Simulation summary

With r²SCAN + Boltzmann transport with a constant mean free path, we obtain for Hf2PdH2 (No. 139) (r2SCAN-optimized geometry) (remark: this method missed its lab check) an apparent carrier density from the size of the mean Hall coefficient at 295 K of 6.89 ×10²² cm⁻³ and a Hall mobility at 295 K per nm of mean free path of 1.07 cm²/(V s).
With LAK on r²SCAN geometries, we obtain for an O atom (bonded to 3 Ga; 2.69 Å from the defect) at an O vacancy holding one H (charge -1; as H on metal; the missing O was bonded to 3 Ga; nearest metals Ga at 1.3 Å, Ga at 1.8 Å, Ga at 2.5 Å, Ga at 3.0 Å and Ga at 3.1 Å) in Ga2O3 (amorphous) (remark: such values missed their lab check; a learned potential made the glass; metals trap two of the electrons, and in HSE06 such forms are almost never as stable as charge +1) a quadrupole coupling C_Q of ¹⁷O of 5.49 MHz.
Calculations on an O atom (bonded to 4 In at 2.12 to 2.35 Å) in amorphous In-Ga oxide (In:Ga = 1:1) (defect-free, quenched sample 1) with r²SCAN (remark: such values missed their lab check; a learned potential made the glass; the sign means little, as η is near 1) yield a quadrupole coupling C_Q of ¹⁷O of 2.48 MHz and a field-gradient asymmetry η of 0.94.
With RPBE, we obtain for interstitial O at the asymmetric 35.4° grain boundary (1 -4 1)/(-11 -4 5) (Σ27) in bcc Mo (site ranked 8 of 87 from the most stable by a learned potential, 0.79 solute atoms per nm²) (remark: not checked against measurements) a segregation energy from its most stable site in bulk Mo (negative if bound) of -2.34 eV.
With HSE06 ΔSCF on r²SCAN+rVV10 geometries, we obtain for a C atom (bonded to 3 H and C; the 3rd highest in binding energy of 3 such; one of 2 alike) of gaseous di-sec-butylamine (HNsBu2) (isolated molecule) a core-level C 1s binding energy (from the vacuum level, calibrated to one measured line) of 290.12 eV and a core-level C 1s binding-energy shift (relative to C bonded to 4 H in gaseous CH4) of -0.72 eV.
Calculations on an O vacancy (charge +1; the missing O was bonded to 1 In, 1 Ga and 1 Zn; nearest metals Ga at 1.9 Å, Zn at 2.1 Å, Zn at 2.6 Å, In at 3.0 Å and Ga at 3.7 Å) in amorphous oxide with a metal composition of In:Ga:Zn = 2:1:2 with HSE06 on r²SCAN geometries (remark: not checked against measurements; a learned potential made the glass; this form is never the stable one in HSE06) yield a standard deviation of the whole ESR pattern from In, Ga and H hyperfine splittings of 67.7 mT, a standard deviation of the whole ESR pattern from In, Ga and H hyperfine splittings (without the nucleus that adds most) of 13.0 mT and a participation ratio of the spin (as a share of a cell of about 160 atoms) of 0.036.
Calculations on one Ar atom in amorphous phase of AlN with rev-vdW-DF2 on r²SCAN+rVV10 geometries (remark: not checked against measurements; a learned potential made the glass; in some cells counted from a lower form of the glass) yield a solution energy at the lowest site (from the free gas, negative if bound, median over 5 cells) of 2.76 eV.
With DD-r²SCAN, we obtain for Hf on Ga's site in InGaZnO4 (P2/m) (with its cations ordered, in its lowest form at each charge) (remark: not checked against measurements) a lowest principal value of the elastic dipole (positive if it expands the crystal) (charge +1, Fermi level at the valence band top) of 8.9 eV, a middle principal value of the elastic dipole (positive if it expands the crystal) (charge +1, Fermi level at the valence band top) of 9.0 eV and a highest principal value of the elastic dipole (positive if it expands the crystal) (charge +1, Fermi level at the valence band top) of 17.1 eV.
Calculations on initially bare MgO(100) with 5.7 O per nm² removed and 2 Br put in place of each (1.41 nm² surface cell) with r²SCAN+rVV10 (remark: a rebuilt layer, which a real surface needn't reach; from a provisional projection) yield a mean Br-Mg ICOHP (added Br bonded to 2 Mg) of -1.38 eV and a mean Br-Mg bond order ICOBI (added Br bonded to 2 Mg) of 0.21.
Calculations on rutile TiO2 with 1 Be substituting for Ti and 1 Be interstitial per 16 formula units (lowest-energy config. found, stress = 0, SG C2/m, ideal rutile axes a ≤ b) with PBEsol (remark: not checked against measurements; the rutile cell is partly reconstructed; the rutile cell can't hold a distortion that may lower it) yield a lattice constant a of 4.567 Å, a lattice constant b of 4.667 Å, a lattice constant c of 2.922 Å and a volume per formula unit of 31.14 Å³.
Calculations on the reaction Si-O + HF → Si-F + H-O of one molecule with one Si-O bond in organosilicate glass (SiCOH) with one methyl group to each Si (modelled as Si22C22O33H66) (at one 1.62 Å bond picked as typical, with the attacked Si bonded to 3 O and 1 C, and the leaving O to 2 Si at an angle of 150° to the bond, in the product) with r²SCAN+rVV10 (remark: the glass is a bond-switching model) yield a Bader charge of the attacked Si of 3.16 e, a Bader charge of the leaving O of -1.49 e, a Bader charge of the molecule's F of -0.86 e and a Bader charge of the transferred H of 0.67 e.
Calculations on the reaction (O)2Sn(NMe2)2* + H2O → (O)2Sn(NMe2)(OH)* + HNMe2 (co-reactant's ligand exchange; following O-H* + Sn(NMe2)4 → O-Sn(NMe2)3* + HNMe2 and then O-H* + O-Sn(NMe2)3* → (O)2Sn(NMe2)2* + HNMe2; the grafted Sn is bonded to two O of the surface) on hydroxylated rutile SnO2(110), with 4.7 terminal OH and 4.7 bridging OH per nm² (1.29 nm² cell) with transition-state theory on ωB97M-V//r²SCAN+rVV10 (remark: r2SCAN+rVV10 missed its lab check on barriers; a lower path may exist; sensitive to the slab's thickness; the products lie above the transition state; the starting fragment isn't quite the equation's) yield a log10 of the rate constant of crossing the barrier in s⁻¹ (from the adsorbed state, 300 °C) of 7.9 and a log10 of the rate constant of crossing the barrier in s⁻¹ (from the adsorbed state, 400 °C) of 8.7.
Calculations on C on Si's site in alpha-quartz SiO2 (P3221) (charge +1, spin 1/2, about C1 symmetry, nucleus: Si with 4 O at 1.61 to 1.62 Å, 4.18 Å from the atom with the most spin) with HSE06 (remark: the isotropic part lacks core polarization) yield a principal ²⁹Si hyperfine value (smallest in size) of 0.78 MHz, a principal ²⁹Si hyperfine value (middle in size) of 1.27 MHz and a principal ²⁹Si hyperfine value (largest in size) of 1.30 MHz.
Calculations on an isolated pair of neutral F and Cl atoms (lowest electronic state found, relative to the separate atoms) with scalar-relativistic r²SCAN (remark: not checked against measurements) yield an interaction energy (0.8 Å apart) of 73.43 eV, an interaction energy (0.9 Å apart) of 39.69 eV, an interaction energy (1 Å apart) of 20.72 eV, an interaction energy (1.1 Å apart) of 9.929 eV, an interaction energy (1.2 Å apart) of 3.791 eV and an interaction energy (1.3 Å apart) of 0.352 eV.
With PBEsol ΔSCF on r²SCAN+rVV10 geometries, we obtain for a surface Ru atom (bonded to 6 Al and 4 Ru, and to N of the adsorbate; 0.2 Å above the adsorbate-free surface's top heavy atom; one of 2 alike) beside intact adsorbed NH2 on bare RuAl(110) (coverage 1.00 per nm²) (remark: its lab check passed, but had no case like this; its calibration, in a metal, may not carry over) a core-level Ru 3d5/2 binding energy (from the Fermi level, calibrated to one measured line) of 279.03 eV.
Calculations on CH3O(ads) → HCHO(ads) + H(ads) on NiSi(010) (Ni/Si termination, b < a < c) with RPBE//rev-vdW-DF2 yield an activation barrier from the adsorbed reactant of 1.38 eV.
Calculations on the reaction CH3* → CH2* + H* (decomposition of an adsorbed fragment; the group's H moves to a surface Si atom that is two bonds from its site) at two neighbouring atoms of a step's edge (Si-CH3 and bare Si) on otherwise H-covered 4H-SiC(000-1) with bilayer steps (2.62 nm² cell) with transition-state theory on rev-vdW-DF2//r²SCAN+rVV10 (remark: r2SCAN+rVV10 missed its lab check on barriers) yield a log10 of the rate constant of crossing the barrier in s⁻¹ (1100 °C) of 8.5, a log10 of the rate constant of crossing the barrier in s⁻¹ (1350 °C) of 9.2 and a log10 of the rate constant of crossing the barrier in s⁻¹ (1600 °C) of 9.8.
With r²SCAN+rVV10, we obtain for the etch step (*Si)2(*SiH)Ge(OH) + H2O(g) → (*Si)(*SiH)Ge(OH)2 + *SiH (H2O breaking the Ge-Si back bond) on H-terminated Si0.5Ge0.5(100)-(2×1) with one H per dimer atom (attack on the 2.42 Å bond of the Ge with pre-reaction bonds to O (1.81 Å) and Si (2.40, 2.42, 2.46 Å), in a cell of 1.22 nm²) (remark: one random arrangement of the alloy) a Ge-O distance at the transition state (a bond that the reaction forms) of 1.96 Å, a Si-H distance at the transition state (a bond that the reaction forms) of 1.88 Å, a O-H distance at the transition state (a bond that the reaction breaks) of 1.15 Å, a Ge-Si distance at the transition state (a bond that the reaction breaks) of 3.39 Å and a lower bound on the transition state's imaginary frequency of 585 cm-1.
With optB88-vdW//rev-vdW-DF2, we obtain for the splitting of surface-bound CH3OH into surface-bound CH2OH and one H adatom on Ru(0001) with C6H5C2H5 preadsorbed at an areal density of 1.3 nm⁻² (1.59 nm² cell, PhEt: ethylbenzene) (remark: the same calculation in rev-vdW-DF2 missed its lab check on clean surfaces' barriers; the clean surface's cell may differ in width) an energy of the transition state less that on the clean surface, both relative to the gas of 0.21 eV.
Calculations on the reaction WI2* → WI* + I* on W(110) with optB88-vdW//rev-vdW-DF2 (remark: the same calculation in rev-vdW-DF2 missed its lab check; a bond is so stretched that an adsorbate may be little more than its pieces; the path may not begin at the reactant's pose) yield an activation barrier from the adsorbed reactant of 0.41 eV.
Calculations on the reaction Mg(C5H5)2(g) → MgC5H5* + C5H5* (dissociative adsorption; MgC5H5 goes to the Ga atom and C5H5 to the N atom) at two top atoms that surface each other across a trough (bare Ga and bare N) on bare GaN(11-20) (1.14 nm² surface cell) with r²SCAN+rVV10 yield a zero-point correction to the adsorption energy before reaction of -0.01 eV.
With r²SCAN, we obtain for an O atom (bonded to 2 In, 1 Ga and 1 Zn; 2.89 Å from the defect) at interstitial H (charge -1; as H on metal; nearest metals Ga at 1.8 Å, In at 2.0 Å, Zn at 2.5 Å, In at 3.1 Å and Ga at 3.2 Å) in amorphous oxide with a metal composition of In:Ga:Zn = 2:1:1 (remark: such values missed their lab check; a learned potential made the glass; usually not the lowest form at this charge) a quadrupole coupling C_Q of ¹⁷O of -2.94 MHz and a field-gradient asymmetry η of 0.31.
With r²SCAN+rVV10, we obtain for the reaction O-H* + HfI4 → O-HfI3* + HI on amorphous HfO2 with 6.7 OH/nm² (1.19 nm² supercell) (remark: not checked against measurements; one patch of a glass that a learned potential made) a reaction energy (from the separated reactants to the adsorbed products) of -2.41 eV, a reaction energy (from the separated reactants to the separated products) of -1.89 eV and a desorption energy of the gaseous product of 0.52 eV.
With rev-vdW-DF2, we obtain for the reaction RhCl(PF3)2* + SiCl3* → Rh(PF3)2* + SiCl4* on Si-terminated MnP-type RhSi(011) (axes b < a < c) (remark: further bonds break past the saddle) a Rh-Cl distance in the transition state (breaking bond) of 2.82 Å, a Cl-Si distance in the transition state (forming bond) of 2.54 Å, a magnitude of the transition state's imaginary frequency (rigid slab) of 154 cm-1, a net Bader charge on the adsorbate in the transition state of -1.26 e and a zero-point correction to the forward barrier of -0.02 eV.